{"compound": "Ag2HgSnS2Se2", "space_group": "C2", "method": "r²SCAN+D3(BJ)", "remark": "doubtful: it includes the strain energy of another functional's geometry", "formation energy [eV atom⁻¹]": -0.30}
{"compound": "Pd1 Pt4", "space_group": "C2/m, No. 12", "method": "RPA@PBEsol", "remark": "doubtful: it includes the strain energy of another functional's geometry", "formation energy [eV atom⁻¹]": -0.02}
{"compound": "Al1 Au1 Pt2", "space_group": "P4/mmm, No. 123", "method": "DFT-PBEsol", "formation energy [eV atom⁻¹]": -0.62}
{"compound": "Ba2 La2 O5", "space_group": "P4/mmm, No. 123", "method": "MS2", "remark": "doubtful: it includes the strain energy of another functional's geometry", "formation energy [eV atom⁻¹]": -2.89}